{"formula": "wurtzite gallium(III) nitride", "sg": "#186", "case": "aluminum–nitrogen complex (Al_Ga–N_i), charge +3, atom: Ga with 4 N at 1.87 to 2.34 Å, 2.8 Å from the defect", "xc": "r²SCAN", "Ga Bader charge q (ground state) [e]": 1.56, "defect-induced change in the Bader charge on gallium [e]": -0.05}
{"formula": "monoclinic gallium(III) oxide", "case": "hafnium–lithium complex (Hf_Ga–Li_Ga), q = -1, 6-fold coordinated Ga site, host Ga–O bond lengths 1.94–2.07 Å", "xc": "r²SCAN", "net Bader charge of one gallium atom located 2.8 Å from the centre of the defect [e]": 2.00, "net Bader charge of one oxygen atom located 3.3 Å from the centre of the defect [e]": -1.31, "O Bader charge averaged over 2 atoms located 3.4 Å from the center of the defect [e]": -1.31, "net Bader charge of one oxygen atom located 3.5 Å from the centre of the defect [e]": -1.34, "net Bader charge of one gallium atom located 4.0 Å from the centre of the defect [e]": 2.00, "net Bader charge of one gallium atom located 4.1 Å from the centre of the defect [e]": 1.89}
{"formula": "GaAs(110) (clean surface)", "case": "surface Ga atom (bonded to 3 As, and to S of the adsorbate; 0.4 Å below the adsorbate-free surface's top heavy atom) beside intact adsorbed H2S, surface coverage 0.74 nm⁻²", "xc": "r2SCAN on r2SCAN+rVV10 geometries", "ground-state q_Bader(Ga) [e]": 0.74, "atoms-in-molecules (AIM) charge on Ga with the core vacancy present and its charge counted [e]": 0.68}